{"compound": "Si(100)-(2×1), with one H on each dimer atom, then modified (added HCl: 2.5 per nm²)", "system": "recoil ejection of SiHCl from the surface, kick along the outward normal to the group SiHCl as a whole, which has 2 Si-Si bonds to the surface and whose Si lies 3.12 Å below the highest atom, 1.18 nm² cell at 0 K", "method": "r2SCAN meta-GGA", "mean length of its Si-Si bonds to the surface (before the kick) [Å]": 2.34, "Si-H bond length within the group (before the kick) [Å]": 1.49, "Si-Cl bond length within the group (before the kick) [Å]": 2.07, "total Bader charge of the group (before the kick) [e]": -0.17}